First-principles data

Within DFT (LDA), Sb$_4$Si$_3$O$_{12}$ (I-43d) is found to have a calculated direct band gap of 3.855 eV.
WVS4 (No. 187) was studied in PBE+D3(BJ), where its electronic DOS in a window of about ±0.2 eV centered on the Fermi energy equals 0.307 states/eV per atom, its near-E$_F$ spin polarization equals -36.99 % and its maximum local spin moment equals 0.691 Bohr magnetons.